Computed values

Task: estimate the r2SCAN result for LaRhAs in I41md, No. 109.
Answer: formation energy per atom -1.29 eV per atom

Task: estimate the SCAN+rVV10 result for TaRhNi4 in F-43m, No. 216 (remark: doubtful: it includes the strain energy of another functional's geometry).
Answer: formation energy per atom -0.28 eV per atom

Task: estimate the RPA@PBEsol result for Fe2Rh in Fd-3m, No. 227 (remark: doubtful: it includes the strain energy of another functional's geometry).
Answer: formation energy per atom 0.09 eV per atom

Task: estimate the PBEsol result for HfPtCu4 in F-43m, No. 216.
Answer: formation energy per atom -0.41 eV per atom

Task: estimate the PET-OMat-S (machine-learned potential) result for LaAu2Cd2 in I4/mmm, No. 139.
Answer: formation energy per atom -0.57 eV per atom

Q: What does rVV10 give for TiPt2S2Se4 in P3m1, No. 156?
A: The formation energy per atom is -0.65 eV per atom.

Q: What does SCAN+rVV10 give for Rb4IrO4 in C2/m, No. 12 (remark: doubtful: it includes the strain energy of another functional's geometry)?
A: The formation energy per atom is -1.39 eV per atom.

Q: What does HSE06 give for La2Pt4Zn3Ag in C222?
A: The formation energy per atom is -0.85 eV per atom.

Q: What does HSE06 give for Ag3Cu in P4/mmm (remark: doubtful: it includes the strain energy of another functional's geometry)?
A: The formation energy per atom is 0.04 eV per atom.

Task: estimate the r2SCAN result for Cs2Mg2CuAgSe4 in C2/m, No. 12.
Answer: formation energy per atom -1.13 eV per atom

Task: estimate the PBEsol result for In3Ga2P2Sb3 in C2, No. 5.
Answer: formation energy per atom -0.14 eV per atom

Q: What does PET-OMAD-S (machine-learned potential) give for LaSc2AlN4 in R3m, No. 160?
A: The formation energy per atom is -1.50 eV per atom.

Task: estimate the r2SCAN result for AgICl6 in Fm-3m.
Answer: formation energy per atom -0.29 eV per atom

Task: estimate the PBEsol result for Ba2Rh2Zn in R-3m, No. 166.
Answer: formation energy per atom -0.26 eV per atom

Task: estimate the PET-MAD-S 1.6 (machine-learned potential) result for Ca2Cl3F in Pmn21, No. 31.
Answer: formation energy per atom -3.06 eV per atom

Q: What does PBEsol give for Sn6SiO8 in F-43m, No. 216?
A: The formation energy per atom is -1.61 eV per atom.

Task: estimate the r2SCAN result for Hf2Pt2GaSb in I-42d, No. 122.
Answer: formation energy per atom -1.08 eV per atom

Task: estimate the SevenNet-0 (machine-learned potential) result for Ba6ZrO8 in Fm-3m.
Answer: formation energy per atom -2.75 eV per atom

Task: estimate the MS-PBEl result for Ti2Zn2NiCuAl2 in P-4m2, No. 115.
Answer: formation energy per atom -0.34 eV per atom

Q: What does r²SCAN+D3(BJ) give for CuAgS4O10 in P-1 (remark: doubtful: it relaxed to a cell whose proportions differ from the given one's by over 8%)?
A: The formation energy per atom is -0.98 eV per atom.

Q: What does WC give for Hf3VAl2C2 in P3m1, No. 156 (remark: doubtful: it includes the strain energy of another functional's geometry)?
A: The formation energy per atom is -0.66 eV per atom.

Q: What does rVV10 give for Y4Ge2Br3Cl in Cm, No. 8?
A: The formation energy per atom is -1.66 eV per atom.

Q: What does LDA give for PbGe3Se2Te2 in Cm (remark: doubtful: it includes the strain energy of another functional's geometry)?
A: The formation energy per atom is -0.21 eV per atom.

Q: What does RPA@r²SCAN give for SrBaPCl in P3m1?
A: The formation energy per atom is -1.83 eV per atom.